Calculations on a vacancy–Y defect pair (V_O–Y_Hf) in monoclinic hafnium(IV) oxide (P21/c, #14) (charge 0, spin 1/2, on the O site with 3 Hf at a mean 2.08 Å, about C1 symmetry, nucleus: Hf with 6 O at 2.03 to 2.22 Å, with the most spin) with DD-PBE0 on HSE06 geometries (remark: hardly checked against measurements for such a metal; the orbital term is left out, and may be large; the isotropic part lacks core polarization) yield an isotropic ¹⁷⁷Hf hyperfine coupling a of 173 MHz and an axial ¹⁷⁷Hf hyperfine coupling b (A∥ = a + 2b) of 14.2 MHz.